DFT results

Calculations on the reaction O-H* + HfCl4 → O-HfCl3* + HCl at a full inhibitor layer of (dimethylamino)trimethylsilane (bound by SiMe3(NMe2) + H* → SiC3H9* + C2H7N; 3.4 per nm²), less one molecule per cell, on Si(100)-(2×1), with one OH and one H on each dimer, and every OH on the same side of the row (1.18 nm² cell, gas at 10 Pa) with transition-state theory on rev-vdW-DF2//r2SCAN+rVV10 (remark: not checked against measurements; from a constrained structure, not a true saddle; with estimated vibrations) yield a log10 of net reaction events per site per second at 150 °C, disregarding competing reactions of -2.7, a log10 of net reaction events per site per second at 250 °C, disregarding competing reactions of -2.4 and a log10 of net reaction events per site per second at 350 °C, disregarding competing reactions of -2.2. Calculations on the reaction O-H* + HfCp(OMe)3 → O-Hf(C5H5)(OMe)2* + MeOH (HfCp(OMe)3 = (cyclopentadienyl)trimethoxohafnium) at a full inhibitor layer of aniline (bound by aniline + OH* → C6H6N* + H2O; 4.2 per nm²), less one molecule per cell, on amorphous HfO₂ surface bearing 6.7 OH groups per nm² (supercell area of 1.19 nm²) with optB88-vdW//r2SCAN+rVV10 (remark: not checked against measurements; one patch of a glass that a learned potential made) yield a reaction energy from the separated reactants to the adsorbed products of -1.39 eV and a ΔE, separated reactants → separated products of -0.81 eV.